compound  symmetry  method  shear modulus [GPa]  Young's modulus [GPa]  Poisson ratio  density [g/cm³]  hydrostatic bulk modulus [GPa]  universal anisotropy index  expt.
Al₃Mn  I4/mmm  r2SCAN meta-GGA  72.3  166  0.15  3.92  79.5  0.12  Al3Mn (phase not stated): density 3.896 g/cm³ (X-ray)